Computed values

Calculations on TiC (space group Fm-3m) (on the lattice of HfC) with LDA yield an average DOS within approximately ±0.2 eV of the Fermi level of 0.178 states/eV per atom and a ⟨v_F⟩ of 5.183 10⁵ m/s.
With PBEsol, we obtain for CoNiCu2 (space group P4mm) an average DOS within approximately ±0.2 eV of the Fermi level of 0.722 states/eV per atom, a spin polarization near E_F of -53.33 %, a largest local magnetic moment (spin contribution) of 1.575 μB, a direction-averaged Drude plasma frequency of 5.832 eV, an ab-plane unscreened plasma frequency of 5.948 eV and a bare c-axis plasma frequency ω_p,c of 5.593 eV.